DFT results

Calculations on the first transition state in the aqueous cleavage of the Si-O bond of Si(OH)3-OAl(OH)3⁻ (a cluster model of a silicate of Al) by acid hydrolysis with H3O⁺ (3 further explicit waters, etchant at 1 mol/L, associative path; at this point: Si-O forms and H transfer) with ωB97M-V/SMD//B3LYP-D4 yield a Wiberg bond order (WBO) of the silicon–oxygen bond to the leaving group of 0.54, a partial charge on the central Si from IAO population analysis of 1.91 e, an IAO partial charge of the leaving oxygen atom of -0.89 e and a Wiberg bond index of the forming Si–O bond of 0.20.